| Compound | Case | Functional | Remark | Change in apparent activation energy relative to the clean surface, both measured from the gas phase [eV] |
|---|---|---|---|---|
| reaction Rh(CH2CHCHCH2)(Cp)* → Rh(CH2CHCHCH)(Cp)* + H* on Rh(111) precovered with 7.6 CO per nm² | slab area 1.57 × 10⁻¹⁴ cm² per cell | rev-vdW-DF2 | this method missed its lab check on clean surfaces' barriers; only an estimate, as no saddle converged; it binds differently on the clean surface | 0.67 |